{"compound": "L12 VRh3", "system": "Mo_V, 1 in 8", "method": "N12", "remark": "doubtful: it includes the strain energy of another functional's geometry", "substitution energy [eV]": 0.56}
{"compound": "Ta4InC2P", "space_group": "P-6m2, no. 187", "system": "Hf_Ta (site 1 of 2), 1 in 16", "method": "LDA", "remark": "doubtful: it includes the strain energy of another functional's geometry", "substitution energy [eV]": -0.80}
{"compound": "dizirconium silicide", "space_group": "I4/mcm, no. 140", "system": "Pd_Si, 1 in 8", "method": "r2SCAN", "substitution energy [eV]": 1.53}
{"compound": "Sc4In3N7", "space_group": "Imm2, no. 44", "system": "Al_In (site 3 of 3), 1 in 6", "method": "MACE-MPA-0 (machine-learned potential)", "substitution energy [eV]": -2.50}
{"compound": "Y5Ru2Ga", "space_group": "Fmmm, no. 69", "system": "Cd_Ga, 1 in 4", "method": "r²SCAN+SOC", "remark": "doubtful: it includes the strain energy of another functional's geometry", "substitution energy [eV]": 0.54}
{"compound": "tetradymite-type Sb2SeTe2", "system": "Y_Sb, 1 in 14", "method": "optB88-vdW", "remark": "doubtful: it includes the strain energy of another functional's geometry", "substitution energy [eV]": -3.72}
{"compound": "TaNi", "space_group": "P6_3/mmc, no. 194", "system": "Ag_Ni, 1 in 18", "method": "TM", "remark": "doubtful: it includes the strain energy of another functional's geometry", "substitution energy [eV]": 1.75}
{"compound": "Sr3PtSn3", "space_group": "P-1, no. 2", "system": "Ca_Sr (15-fold site), 1 in 12", "method": "PET-OMat-S (machine-learned potential)", "substitution energy [eV]": 0.04}